Formula  Symmetry  System  Theory  Remark  Result
orthorhombic FeRhPtAl  Pmmm  -  r2SCAN+rVV10  doubtful: it includes the strain energy of another functional's geometry  enthalpy of formation -0.7 eV/atom
tetragonal ordered PbS$_{0.5}$Se$_{0.5}$  P4/mmm  +3% uniaxial strain along [001]  BLYP  -  mean atomic volume 31 Å³ per atom
orthorhombic SnI$_2$ (tin(II) iodide)  Pnma  -  rev-vdW-DF2  -  mean atomic volume 40 Å³ per atom
BaSrZr2O6  P4/mmm  -  rigid-ion Morse (force field)  -  mean atomic volume 15 Å³ per atom
monoclinic Ti$_2$MoPtSi$_4$  Pm  +2% biaxial strain in the (001) plane  PET-OMAD-S (machine-learned potential)  -  mean atomic volume 15 Å³ per atom
LaSi2TaO8  I-4m2  -  DFT (PBEsol)  -  mean atomic volume 12 Å³ per atom
Na4Mn4PAs3  Pmm2  -  DFT (PBE)  -  electronic DOS in a window of about ±0.4 eV centered on the Fermi energy 0.583 states/eV per atom; spin polarization near E$_F$ -12.81 %; maximum spin magnetic moment on a single atom 1.778 Bohr magnetons
orthorhombic Ca$_2$AgSn  Amm2  +2.4% biaxial strain in the (100) plane  DFT (PBEsol)  -  mean atomic volume 28 Å³ per atom